DFT results

compound  case  theory  remark  energy of the solute at its most stable segregation site minus that on a substitutional site in bulk WSi2 [eV]
Ru substituting for Si at the coincidence interface of tetragonal WSi2(110) with Ti-terminated TiN(111)  one solute atom per 0.71 nm², matched at 4:9 surface cells, rotated by 0.2°, TiN strained by 1.2% and 0.4%  r2SCAN meta-GGA  not checked against measurements; an idealized interface, with no sites tried inside the TiN  -2.55